Computed values

Q: What does DFT-r2SCAN give for a neutral Fe vacancy in FeBiO4 (Cmmm) (24-atom cell)?
A: The electronic DOS in a window of about ±0.4 eV centered on the Fermi energy is 0.133 states/eV per atom, the spin polarization near the Fermi level is 23.41 %, the total spin moment ms of the cell is 11.51 μB and the largest single-site spin moment (m_max) is 3.994 μB.